Simulation summary

a V_As–O complex near the interface of Al2O3 with Ga-terminated GaAs(001) (d = 1.7 Å into GaAs, measured from interface 1 (Al2O3 on the upper, cation-terminated (001) face of GaAs)) was studied in TASK (remark: one site in one model; shallow levels aren't counted), where its preferred charge state in the p-type limit (Fermi level at the GaAs VBM) equals 1 e and its thermodynamically stable charge state at E_F = E_CBM in GaAs equals -1 e.